Calculations on a Ga atom (bonded to 4 O; 3.09 Å from the defect) at interstitial H (charge -1; as H on metal; nearest metals Ga at 1.7 Å, In at 2.0 Å, In at 2.7 Å, Ga at 3.1 Å and Ga at 3.1 Å) in amorphous InGaZnO4 (cooled at 270 K/ps) with LAK on r²SCAN geometries (remark: such values missed their lab check; a learned potential made the glass; usually not the lowest form at this charge) yield a quadrupole interaction constant C_Q of the ⁷¹Ga nucleus of 14.9 MHz.